{"compound": "BaNb2O6", "space_group": "Pmma", "system": "+1.6% biaxial strain in the (010) plane, other dimensions held", "method": "GGA-PBEsol", "remark": "doubtful: the result may have an error that comes from the set-up or the analysis", "CBM effective mass [m_0]": 0.63}
{"compound": "Re3Ir", "space_group": "Pm-3m", "system": "+2% biaxial strain in the (001) plane", "method": "r²SCAN", "mean atomic volume [Å^3/atom]": 15}
{"compound": "La4Bi3Te", "space_group": "P2/c", "method": "rVV10", "remark": "doubtful: it includes the strain energy of another functional's geometry", "E_form [eV per atom]": -1.2}
{"compound": "TiZnSn", "space_group": "P63/mmc", "method": "GGA-PBEsol", "mean atomic volume [Å^3/atom]": 17}
{"compound": "gamma-MoNi3", "system": "-1.2% biaxial strain in the (010) plane", "method": "GGA-PBEsol", "computed Eg [eV]": 0.0}
{"compound": "In2PAs", "space_group": "R-3m", "method": "PET-OMat-S+D3(BJ) (machine-learned potential)", "isotropic shear modulus μ (Hill approximation) [GPa]": 26.14, "modulus of elasticity (Hill average) [GPa]": 67.38, "C11 [GPa]": 88.99, "C12 [GPa]": 35.37, "C13 [GPa]": 28.62, "C33 [GPa]": 117.1}
{"compound": "Au3AsSe4", "space_group": "P-43m", "method": "BEEF-vdW", "ν (Hill average)": 0.428, "longitudinal wave velocity of the polycrystalline aggregate [km s⁻¹]": 2.891, "S-wave velocity of the polycrystalline material [km s⁻¹]": 1.024, "Debye temperature ΘD from the average sound velocity [K]": 114.9}
{"compound": "Ru2NiAl", "space_group": "Fm-3m", "system": "+0.5% biaxial strain in the (001) plane", "method": "optPBE-vdW", "mean atomic volume [Å^3/atom]": 13}